Within DFT (r2SCAN), Ti6Mo2N9 [Immm] is found to have an E_f of -1.48 eV atom⁻¹.

CoGa2N3 [P-4m2, no. 115] was studied in DFT (r2SCAN), where its E_f equals -0.33 eV atom⁻¹.

Within DFT (r2SCAN), Hf2TiO3N2 [Cmc21] is found to have an E_f of -2.83 eV atom⁻¹.

Within DFT (r2SCAN), Hf8N [Pnnm] is found to have an E_f of -0.47 eV atom⁻¹.

Within DFT (r2SCAN), Mg4Ir7Si6 [Im-3m, no. 229] is found to have an E_f of -0.66 eV atom⁻¹.

CsNaPtTe3 [P21/m, no. 11] was studied in r2SCAN+rVV10, where its E_f equals -0.73 eV atom⁻¹.

Within hybrid DFT (HSE06), La3CuSiS7 [P63] is found to have an E_f of -1.85 eV atom⁻¹.

Na26ScNb7O32 [P1, no. 1] was studied in DFT (r2SCAN), where its E_f equals -2.35 eV atom⁻¹.